Calculated properties

transfer of one hydrogen atom from SiH2I2* to the surface, leaving SiHI2*, on I-modified NiSi(111) (Ni/Si-terminated, 5.2 preadsorbed I/nm²), surface cell area 1.16 nm² / r2SCAN+rVV10//rev-vdW-DF2 (remark: the same calculation in rev-vdW-DF2 missed its lab check on clean surfaces' barriers; the layer rearranges into a higher form than its reference, and a lower one may exist; an adsorbed state may be short-lived) / reverse activation barrier from the separately adsorbed products: 0.79 eV
Si3H8* → SiH3SiH2* + SiH3* on Co-precovered, Si-terminated CoSi2(111) (5.4 Co/nm²), surface cell area 1.12 nm² / rev-vdW-DF2 (remark: this method missed its lab check on clean surfaces' barriers; the program warned about an electronic state; the path may rise further; only an estimate, as no saddle converged) / reverse activation barrier from the separately adsorbed products: 2.86 eV / energy of the transition state relative to the gas-phase reactant: -2.71 eV
reaction Si2H6* → 2 SiH3* on Co/Si-terminated CoSi(100) precovered with 1.9 (EtCp) per nm², surface cell area 1.56 nm² / RPBE//rev-vdW-DF2 (remark: the barrier may be too high, as the path starts above the reactants' lowest state; a lower path, on which other bonds change too, may exist) / reverse activation barrier from the separately adsorbed products: 1.12 eV / energy of the transition state relative to the gas-phase reactant: -0.19 eV
the reaction SiH3CH3* → CH3* + SiH3* on Si-terminated C54-TiSi2(111) precovered with 3.7 N(CH3)2 per nm², 1.36 nm² cell / RPBE//rev-vdW-DF2 (remark: the layer rearranges into a higher form than its reference, and a lower one may exist) / reverse activation barrier from the separately adsorbed products: 1.24 eV / energy of the transition state relative to the gas-phase reactant: 2.56 eV